Calculated properties

We ran r2SCAN on Fe2Co4NiPd3 (space group P1) (remark: doubtful: it includes the strain energy of another functional's geometry) and found that its mixing energy relative to FeCo$_{2}$Ni$_{2}$ and FeCo$_{2}$Pd$_{2}$ in the C2/m structure is 15.07 meV per atom.